DFT results

DFT (r2SCAN) gives a (110)-oriented AgAl3Y4 surface [#123] (10.0 Å film) a calculated VBM–CBM gap of 0.00 eV.
r2SCAN+SOC predicts that Sc substituting for Sr (14-fold site) in Ba2Sr3InGa5 [P-6m2] (1 in 12) (remark: doubtful: it includes the strain energy of another functional's geometry) has a substitutional energy of 0.70 eV.
hybrid DFT (HSE06) gives CdSb2SnSr [#36] a density of electronic states g(E) within roughly 0.4 eV on either side of the Fermi level of 0.094 states/eV per atom.
DFT-LDA gives the point defect V_S[0] (site 3 of 3) in P3S4Sc8 [#12] (30-atom cell, from the pure elements) (remark: doubtful: it includes the strain energy of another functional's geometry) a formation energy of 5.06 eV.
DFT (PBEsol) predicts that TiNiSi [F-43m] has an a of 5.515 Å, a theoretical density of 5.331 g/cc, a mean nearest-neighbour (NN) spacing of 2.388 Å and an average distance between Ti and its 4 nearest neighbours of 2.388 Å.
DFT-LDA gives the point defect Ni_Au in AuInPd2 [#123] (1 in 8) (remark: doubtful: it includes the strain energy of another functional's geometry) a substitutional energy of 0.66 eV.
DFT-LDA predicts that Ag2S2SeTe [#36] has a directional harmonic mean hole mass ⟨1/mh*⟩⁻¹ of 1.033 m_0.
DFT-LDA predicts that a (010) film of La3RuSn (about 7 Å thick (on the ordered crystal's own axes)) has a density of electronic states g(E) within roughly 0.2 eV on either side of the Fermi level of 0.876 states/eV per atom.
PBEsol+DMFT gives D022 Pt3V [#139] a maximum long-time d-shell magnetic moment in the paramagnetic phase of 0.649 Bohr magnetons and a maximum short-time (τ = 0) d-shell moment of 1.972 Bohr magnetons.
hybrid DFT (HSE06) predicts that BaGa4O7 [#15] has an a of 13.69 Å, a unit-cell edge length b of 9.420 Å and a c of 5.797 Å.
hybrid DFT (HSE06) predicts that a (110)-oriented Li2NaSb surface [#225] (16.7 Å film) has a calculated smallest direct gap of 1.349 eV.
DFT (r2SCAN) gives Ta6NbWC4N4 [Fmm2] a volume of 11.0 Å3/atom.